DFT results

Calculations on LiCoBr2F [Ibam] with r²SCAN+U yield a magnetization M of 0.00 μB/atom. Calculations on a P3N5(110) slab [Pnnm, orthorhombic] with DFT-r2SCAN yield a surface formation energy of 0.95 J m-2.